First-principles data

compound, symmetry, functional, volume [Å³ per atom]
CuIn5, I4/mcm, PET-OMat-S (machine-learned potential), 24.5
Mn5Ta4V, P4/mmm, PET-OMat-S (machine-learned potential), 13.9
Ga5MgO8, F-43m, SevenNet-0 (machine-learned potential), 11.0
B8Nb5Ta, C2, HSE06, 10.3
SrCa3Zn2, P4mm, PBEsol, 30.5
Au5Cu4Ge, P4/mmm, r²SCAN, 15.2
IrPdSi2, P21/m, r²SCAN, 14.6
Pd2S3, Pmmn, rVV10, 21.9
P5Ti4, I4/m, TPSS, 16.5
Cu6S4SeTe3V2, Cm, PET-MAD-S 1.6 (machine-learned potential), 22.1
CoF6LiMgNa, R3, HSE06, 11.2
Li3MgRh4Zn4, Cm, r²SCAN, 13.4